DFT results

Task: estimate the harmonic transition-state theory on RPBE//rev-vdW-DF2 result for the reaction Sc(MeCp)* → Sc(cyclo[C(CH2)CHCHCHCH])* + H* on Al/Sc-terminated Al3Sc(111) (remark: the barrier may be too low, as DFT didn't follow the whole path).
Answer: log10 of the forward rate constant in s⁻¹ (200 °C) 2.1, log10 of the forward rate constant in s⁻¹ (300 °C) 4.0, log10 of the forward rate constant in s⁻¹ (400 °C) 5.3 and log10 of the backward rate constant in s⁻¹ (300 °C, per site at unit coverages) 8.6

Task: estimate the CCSD(T)//ωB97X-D3(BJ) result for the gas-phase dissociation InH3(NHMe2) → InH2(NHMe2) + H (remark: not checked against measurements).
Answer: bond dissociation energy at 0 K 3.19 eV

Q: What does HSE06 give for Br on O's site in monoclinic HfO2 (P21/c) (on the O site with 3 Hf neighbours at a mean 2.08 Å, net spin 0 μB at charge +3 and 1 μB at charge +2) (remark: it has rearranged away from the named sites; a lower electronic state was found; one charge is never the lowest (negative U); such values missed their lab check)?
A: The relaxation energy (charge +3, from the geometry of charge +2) is 2.01 eV, the Huang Rhys factor (charge +3, from the geometry of charge +2) is 72, the effective phonon energy (charge +3, along the +3/+2 configuration coordinate) is 25 meV, the relaxation energy (charge +2, from the geometry of charge +3) is 2.95 eV, the Huang Rhys factor (charge +2, from the geometry of charge +3) is 130 and the effective phonon energy (charge +2, along the +3/+2 configuration coordinate) is 21 meV.

Task: estimate the CCSD(T)//ωB97X-D3(BJ) result for the gas-phase ion-pair formation e⁻ + Si(O)Me → SiO⁻ + CH3⁺ + e⁻ (remark: not checked against measurements).
Answer: thermochemical threshold energy at 0 K 10.60 eV

Task: estimate the r2SCAN+rVV10 result for the Ti$_{Mo}$ defect in 2H-MoSe$_2$.
Answer: Bader charge of the Ti atom (defect charge -1) 1.55 e and Bader charge of the Ti atom (defect charge -2) 1.54 e

Q: What does transition-state theory on r2SCAN+rVV10 give for the reaction Et* + H* → C2H6 (ligand's removal by adsorbed hydrogen; following C2H6 → Et* + H*) on bare Mo(110) surface (1.12 nm² cell) (remark: not checked against measurements)?
A: The log10 of the rate constant of crossing the barrier in s⁻¹ (100 °C) is -7.1, the log10 of the rate constant of crossing the barrier in s⁻¹ (200 °C) is -2.5, the log10 of the rate constant of crossing the barrier in s⁻¹ (300 °C) is 0.4 and the log10 of the rate constant of crossing the barrier in s⁻¹ (400 °C) is 2.5.

Q: What does HSE06 on r2SCAN geometries give for an O atom (bonded to 2 Ga and 1 Zn at 1.85 to 1.94 Å) in glassy InGaZnO$_4$ (defect-free, quenched sample 5) (remark: such values missed their lab check; a learned potential made the glass)?
A: The quadrupole coupling C_Q of ¹⁷O is 5.41 MHz.

Task: estimate the HSE06 result for Cl at C's lattice site in an m-HfO$_2$(001) stack between Ti$_3$AlC(001) electrodes (0.8 Å inside the electrode from interface 1, at a site bonded to 6 Ti, 7.5×10¹³ per cm²) (remark: one site in one model; the defect moves or rebonds away from this site; run without spin).
Answer: Bader charge of the Cl atom -1.23 e

Q: What does HSE06 give for the O$_{Te}$ defect in ZnTe (F$\bar{4}$3m, no. 216) (remark: spin-orbit coupling matters here, and is left out)?
A: The transition level above valence band (0/-2) is 1.91 eV and the transition level below conduction band (0/-2) is 0.42 eV.

Task: estimate the B2GP-PLYP-D3(BJ)//ωB97X-D3(BJ) result for e + CH$_2$Cl → Cl + CH$_2$+ + 2e (dissociative ionization, gas phase) (remark: not checked against measurements).
Answer: thermochemical threshold energy at 0 K 14.23 eV

Q: What does RPBE//rev-vdW-DF2 give for TiCpCl adsorbed on Al-terminated Al3Ti(110) (remark: the same calculation in rev-vdW-DF2 missed its lab check)?
A: The formation energy (against Ti(s), CH4(g), HCl(g) and H2(g)) is 3.97 eV.

Task: estimate the PBEsol on HSE06 geometries result for O on C's site next to a vacancy of Si in 3C-SiC (F-43m) (3C polytype, charge -1, spin 1/2, about Cs symmetry, nucleus: C with 4 Si at 1.88 to 1.91 Å, 2.93 Å from the atom with the most spin) (remark: not a gapped ground state in this method).
Answer: isotropic ¹³C hyperfine coupling a 7.04 MHz, axial ¹³C hyperfine coupling b (A∥ = a + 2b) 3.47 MHz and net spin on the atom (in its Voronoi cell) 0.032 electrons